{"compound": "ordered Hg₀.₅Zn₀.₅Se", "space_group": "Cm", "system": "ordering with Pm symmetry, 50% of pairs unlike", "method": "MS0", "remark": "doubtful: it includes the strain energy of another functional's geometry", "energy relative to the R3m order [meV/atom]": 0.496}
{"compound": "Ag₃NbSeTe₃", "space_group": "R3m", "system": "ordering with Cm symmetry, 50% of pairs unlike", "method": "HSE06", "energy relative to the R3m order [meV/atom]": -0.004}
{"compound": "AISe (AgInSe₂)", "space_group": "R3m", "system": "ordering with Pm symmetry, 50% of pairs unlike", "method": "r2SCAN", "remark": "doubtful: it includes the strain energy of another functional's geometry", "energy relative to the R3m order [meV/atom]": 0.022}
{"compound": "Ti2Ta2Ru2Co3Ni3", "space_group": "Cm", "method": "PBEsol", "remark": "doubtful: the cells may differ in a second way, such as a distortion that only some of them made, so their differences needn't come from the stated change", "energy relative to the R3m order [meV/atom]": 4.434}
{"compound": "Bi₃InSe₆", "space_group": "R-3m", "system": "ordering with R-3m symmetry, 17% of pairs unlike", "method": "HSE06+D3(BJ)", "remark": "doubtful: it includes the strain energy of another functional's geometry", "energy relative to the R3m order [meV/atom]": 0.546}
{"compound": "PbGe₃Te₄", "space_group": "Pm", "method": "r²SCANh", "remark": "doubtful: it includes the strain energy of another functional's geometry", "energy relative to the R3m order [meV/atom]": -7.822}
{"compound": "Rb₃K₂CuAsP", "space_group": "R-3m", "system": "ordering with R-3m symmetry, 0% of pairs unlike", "method": "LDA", "remark": "doubtful: it includes the strain energy of another functional's geometry", "energy relative to the R3m order [meV/atom]": 0.577}
{"compound": "Mg₂CdZnS₄", "space_group": "P1", "method": "PBEsol", "remark": "doubtful: it relaxed to a cell whose proportions differ from the given one's by over 8%", "energy relative to the R3m order [meV/atom]": -10.25}
{"compound": "BaCaSeTe", "space_group": "Cm", "method": "r²SCANh", "remark": "doubtful: it includes the strain energy of another functional's geometry", "energy relative to the R3m order [meV/atom]": 11.88}
{"compound": "Be₃ZnTe₃S", "space_group": "Ima2", "method": "HSE12", "remark": "doubtful: it includes the strain energy of another functional's geometry", "energy relative to the R3m order [meV/atom]": 4.031}
{"compound": "KNa₂Au₃AsP", "space_group": "Cm", "system": "Cm-ordered", "method": "HSE06", "remark": "doubtful: it includes the strain energy of another functional's geometry", "energy relative to the R3m order [meV/atom]": 0.426}
{"compound": "Bi₃SbTe₆", "space_group": "R-3m", "system": "ordering with R-3m symmetry, 0% of pairs unlike", "method": "MS-B86bl", "remark": "doubtful: it includes the strain energy of another functional's geometry", "energy relative to the R3m order [meV/atom]": -0.479}
{"compound": "TaRuCu3Pt", "space_group": "Cm", "system": "Cm order with 42% unlike pairs", "method": "r²SCAN+SOC", "remark": "doubtful: it includes the strain energy of another functional's geometry", "energy relative to the R3m order [meV/atom]": 2.509}
{"compound": "Rb₃TaSeTe₃", "space_group": "Cmc2₁", "system": "ordering with Cm symmetry, 40% of pairs unlike", "method": "HSE06", "remark": "doubtful: the cells may differ in a second way, such as a distortion that only some of them made, so their differences needn't come from the stated change", "energy relative to the R3m order [meV/atom]": 0.366}
{"compound": "ordered W₀.₅Mo₀.₅O₃", "space_group": "P3m1", "system": "ordering with P3m1 symmetry, 33% of pairs unlike", "method": "r2SCAN", "energy relative to the R3m order [meV/atom]": -0.730}
{"compound": "Cs₂K₂CdAsP", "space_group": "R-3m", "system": "ordering with R-3m symmetry, 100% of pairs unlike", "method": "HSE06", "energy relative to the R3m order [meV/atom]": -0.064}